formula, case, functional, remark, result
isolated slab with 6 metal-atom layers built from bulk ferroelectric Pca21 HfO2 in the (111) orientation, "P ∥ c, 1 × (OH⁻ at +P, H⁺ at −P), 2 La_Hf + 1 V_O per 45 Å² cell, dopants in the +P surface cation layer", PBEsol on r²SCAN+rVV10 geometries, not checked against measurements, "energy of solution of lanthanum from hexagonal La2O3, forming monoclinic HfO2 -1.050 eV per La"
"free-standing TiO2(110) thin film (rutile, P42/mnm, 6 cation layers)", "2 × 1 lateral supercell, no passivation, La_Ti ×1 and F_O ×1 per 38 Å² cell, dopants in the outermost cation plane", r²SCAN on r²SCAN+rVV10 geometries, not checked against measurements, solution energy (taking up hexagonal La2O3 and HF and giving off rutile TiO2 and H2O) -0.587 eV per La; doping-induced change in the vacuum level difference (dopant-side surface minus opposite surface) -2.64 eV
isolated slab with 6 metal-atom layers built from bulk ferroelectric Pca21 ZrO2 in the (111) orientation, "P_s ∥ c, OH⁻-covered positive face and H⁺-covered negative face (1 each), 2 La on Zr and 1 V_O per 46 Å² cell, dopants in the surface cation layer under the H⁺", PBEsol on r²SCAN+rVV10 geometries, not checked against measurements; includes a lasting rearrangement of the host, "energy of solution of lanthanum from hexagonal La2O3, forming monoclinic ZrO2 -0.719 eV per La"
a free-standing (-111) film of 6 cation layers cut from monoclinic (P21/c) Hf0.5Zr0.5O2, "Hf and Zr in alternate planes, with 2 H2O taken up on each face, doped with 1 La for Hf and 1 interstitial H per 44 Å² cell, dopants in the second cation layer at the face with the higher vacuum level before doping", LDA on r²SCAN+rVV10 geometries, not checked against measurements, "E_sol vs. La2O3 (hexagonal, consumed), H2O (consumed) and HfO2 (monoclinic, released) 0.350 eV per La"